Task: estimate the HSE06 hybrid DFT result for hexagonal CSe2 (carbon diselenide) (space group P63/mmc, no. 194) (remark: doubtful: it includes the strain energy of another functional's geometry).
Answer: formation energy per atom 1.84 eV atom⁻¹

Task: estimate the SevenNet-l3i5 (machine-learned potential) result for tetragonal Ta3Cr2 (space group I4/mmm, no. 139).
Answer: shear modulus (VRH average) 17.38 GPa, VRH-averaged elastic modulus E 50.67 GPa, C11 257.3 GPa, C12 164.1 GPa, C13 174.1 GPa and C33 271.6 GPa

Task: estimate the HSE06 hybrid DFT result for Rb2LiHoF6 (space group Fm-3m).
Answer: maximum local spin moment 3.927 μ_B

Q: What does MVS give for orthorhombic Sc6CrIr5 (space group Immm, no. 71)?
A: The net magnetic moment μ is 0.27 μB/atom.

Q: What does DFT-LDA give for tetragonal CBrN (space group I4mm, no. 107) (remark: doubtful)?
A: The directional harmonic mean hole mass ⟨1/mh*⟩⁻¹ is 1.369 m_e.

Q: What does PET-OMAD-S (machine-learned potential) give for Hg3MgS4 (space group Amm2)?
A: The volume is 24.6 Å^3/atom.

Q: What does HSE06 hybrid DFT give for trigonal Ni2AgIn2 (space group P3m1, no. 156)?
A: The formation energy per atom is -0.08 eV atom⁻¹.

Task: estimate the r2SCAN meta-GGA result for BaCaZnP2 (space group Cmc21).
Answer: directional harmonic mean hole mass ⟨1/mh*⟩⁻¹ 0.359 m_e